Computed values

Formula, Case, Theory, Remark, Ionisation energy [eV]
SbI3, two-dimensional structure, PBE, -, 6.3
Sn2PtSSe5, "two-dimensional structure, +3% equibiaxial in-plane strain", LDA, doubtful, 6.1
BiSbSe2Te, "two-dimensional structure, -1% equibiaxial in-plane strain", r2SCAN, -, 5.8
Hf2ZrS2Se4, "two-dimensional structure, -2% equibiaxial in-plane strain", HSE06@PBE, -, 6.0
WO2, two-dimensional structure, PBE, -, 6.3
MoTeSe, two-dimensional structure, HSE06, doubtful, 5.2
WTe2, sheet, PBEsol, -, 4.7
InS, "sheet, on the lattice of InSe", PBE+SOC, -, 6.1
BN, "two-dimensional structure, +0.75% equibiaxial in-plane strain", MS2, -, 5.9
ordered Sn0.5Ge0.5SSe, two-dimensional structure, PBEsol, doubtful, 6.2
Bi2InSbTe6, "two-dimensional structure, +2% equibiaxial in-plane strain", optB88-vdW, doubtful, 5.3
MnBi2S4, two-dimensional structure, AM05, -, 5.4
TiPtSe4, "two-dimensional structure, in the SnPtSe4 lattice", PBEsol, -, 5.7
WSTe, "two-dimensional structure, +0.5% equibiaxial in-plane strain", PBEsol, doubtful, 4.3
PTeSbSe2, "sheet, on the lattice of PTeAsSe2", rev-vdW-DF2, doubtful, 4.7
WSeTe, sheet, HSE06, doubtful, 4.9